First-principles data

A neutral V_{Co} center in L21 Co2FeSi (32-atom supercell, elemental reference states) was studied in GGA-PBEsol, where its ΔEf equals 0.74 eV. Within GGA-PBE, a neutral H interstitial in Ru3MnO8 (C2/m) (24-atom cell, from the pure elements) is found to have a ΔEf of -0.30 eV.